DFT results

## kotulskite (PdTe) in P63/mmc, Na substituting for Pd, 1 in 16
r2SCAN meta-GGA results
substitutional energy: -0.37 eV

## Ru2Co5 in R-3m, (0001)-oriented surface, film 14.2 angstroms in thickness
r²SCAN+rVV10 results
net spin moment: 1.50 μB per atom

## Hf2Mn3Ga in P6_3/mmc, (10-10)-oriented surface, film 4.2 angstroms in thickness
DFT (PBEsol) results
net spin moment: 0.68 μB per atom

## TiNbWRu in Pmmm, neutral ruthenium monovacancy, 32-atom supercell, elemental reference states
PET-OMAD-S (machine-learned potential) results
E_form: 2.95 eV